Calculated properties

MEAM (force field) run on MnFe3 [P-6m2] finished: energy per atom referenced to the P2/m structure = 19.83 meV per atom
PW91 run on GaAlN₂ [Pna2₁] (remark: doubtful: it includes the strain energy of another functional's geometry) finished: energy per atom referenced to the P2/m structure = -339.0 meV per atom
DFT-PBEsol run on B2 CoAl (remark: doubtful: it includes the strain energy of another functional's geometry) finished: energy per atom referenced to the P2/m structure = -191.3 meV per atom
PET-MAD-S 1.6 (machine-learned potential) run on In₃GaN₄ [P6₃mc] finished: energy per atom referenced to the P2/m structure = -288.4 meV per atom
DFT (LDA) run on CoCu [Pm-3m] (remark: doubtful: it includes the strain energy of another functional's geometry) finished: energy per atom referenced to the P2/m structure = 127.3 meV per atom
DFT-PBEsol run on TiNbN₂ [I4₁/amd] (remark: doubtful: it includes the strain energy of another functional's geometry) finished: energy per atom referenced to the P2/m structure = 5.02 meV per atom
SCAN run on RuRhAl₂ [Fm3̄m] (remark: doubtful: it includes the strain energy of another functional's geometry) finished: energy per atom referenced to the P2/m structure = -10.10 meV per atom
DFT-PBE run on YScO₃ [Pm3̄m] finished: energy per atom referenced to the P2/m structure = 395.9 meV per atom
MEAM (force field) run on CoNi [Pm3̄m] finished: energy per atom referenced to the P2/m structure = 134.5 meV per atom
PET-OMat-S (machine-learned potential) run on CaTi₂S₄ [Fd3̄m] finished: energy per atom referenced to the P2/m structure = 150.2 meV per atom
EAM (force field) run on B2 TaW finished: energy per atom referenced to the P2/m structure = 18.45 meV per atom
DFT-PBE run on BiSb [F-43m] (remark: doubtful: it includes the strain energy of another functional's geometry) finished: energy per atom referenced to the P2/m structure = 219.2 meV per atom
EAM (force field) run on Co₃Ni [P6̄m2] finished: energy per atom referenced to the P2/m structure = -111.0 meV per atom